Calculated properties

| Crystal | Space group | System | Theory | Remark | Result | experiment |
|---|---|---|---|---|---|---|
| MoTi | Cmmm, orthorhombic | - | DFT-LDA | - | density of states within about 0.2 eV of the Fermi energy 1.213 states/eV per atom; average Fermi velocity 4.422 10⁵ m/s | - |
| LuO7ScTi2 | C2/c, monoclinic | - | GGA-PBEsol | - | ΔE relative to the C2 configuration 4.080 meV per atom; reciprocal of the direction-averaged inverse hole effective mass 1.414 m₀ | - |
| rutile SnO2 | P42/mnm | - | GW (G₀W₀@PBE) | - | computed band gap 2.47 eV | band gap 3.7 eV (rutile) |
| Ag3Al5 | P4/mmm | +3% biaxial strain in the (001) plane | r2SCAN meta-GGA | - | density of states within about 0.2 eV of the Fermi energy 0.331 states/eV per atom; E_strained − E_unstrained 16.49 meV per atom; average in-plane stress (tensile positive) 4.820 GPa | - |
| As2NiV | Pmn21, orthorhombic | +1.6% uniaxial strain along [100] | r2SCAN meta-GGA | - | total magnetic moment per atom 0.27 μB per atom | - |
| H3ILi4O3 | P21/m, monoclinic | - | MACE-MPA-0 (machine-learned potential) | without LO-TO splitting | highest phonon wavenumber at q = 0 (without LO–TO splitting) 3620 cm-1 | - |
| Hf4WC5 | R-3m | +2.4% uniaxial strain along [0001] | LDA (VWN) | - | computed band gap 0.00 eV | - |
| As2B5P3 | R3m, rhombohedral | +1.5% uniaxial strain along [0001] | HSE06 hybrid DFT | - | computed direct gap E_g,dir 3.510 eV | - |
| Bi3GaIn3Sb | Pmm2, orthorhombic | - | vdW-DF-C09 | - | volume per atom 28.7 A^3/atom | - |
| Hg6S5Se | P-4m2, tetragonal | - | GGA-PBEsol | - | E_form -0.20 eV/atom | - |
| Cl2Cu2O4Zn3 | I4/mmm, tetragonal | - | r2SCAN+D3(BJ) | - | density of states within about 0.4 eV of the Fermi energy 0.153 states/eV per atom | - |
| Ca4GeN4 | P21/c, monoclinic | -3% biaxial strain in the (010) plane | PET-OMat-S (machine-learned potential) | - | volume per atom 15.1 A^3/atom | - |